Computed values

PET-OMat-S (machine-learned potential) gives Nb3W2Mo2 (R-3m) a formation enthalpy of -0.07 eV atom⁻¹.
HSEsol predicts that Nb2WGe2 (P4/mbm) has a mean density of states in a window of roughly ±0.2 eV centred on EF of 0.450 states/eV per atom.